Computed values

Crystal	Space group	Theory	Remark	Result
cesium iron selenide (CsFeSe2)	C2	r²SCAN	-	net magnetization 0.00 μ_B/atom
cesium tantalum sulfide (CsTaS3)	Pna2_1	r2SCAN+rVV10	-	mean atomic volume 27.8 Å3/atom
Fe3Sn intermetallic	Pm-3m	r²SCAN	-	K0 140 GPa
Li3Co3Cr2O8	F222	r2SCAN+U	-	ρ 4.99 g cm⁻³; E_hull (compound itself excluded from the hull) 48 meV atom⁻¹
potassium hexachloroniobate(V) (KNbCl6)	C2/c	r2SCAN+rVV10	-	ρ 2.77 g cm⁻³; E_hull (compound itself excluded from the hull) -22 meV atom⁻¹; E_coh 3.74 eV/atom
iron chromium telluride (FeCrTe)	F-43m	GGA-PBEsol	-	E_f 0.14 eV/atom
sodium nickel platinum oxide (Na3Ni3PtO8)	C2/m	r2SCAN+U	the magnetic order is undecided	net magnetization 0.07 μ_B/atom
ThSiI	P-3m1	r2SCAN+rVV10	-	net magnetization 0.00 μ_B/atom